Simulation summary

DFT (PBEsol) gives NiRhCoAl (Pmmm, orthorhombic) (remark: doubtful: the cell and its end members may not have kept one structure) an AlCo<sub>2</sub>Ni–AlRh<sub>2</sub>Ni mixing energy (P4/mmm endmembers as reference) of 44.06 meV per atom.

r2SCAN meta-GGA gives Ni<sub>2</sub>Rh<sub>3</sub>CoAl<sub>2</sub> (Fmmm, orthorhombic) (remark: doubtful: the cell and its end members may not have kept one structure) an AlCo<sub>2</sub>Ni–AlRh<sub>2</sub>Ni mixing energy (P4/mmm endmembers as reference) of -10.52 meV per atom.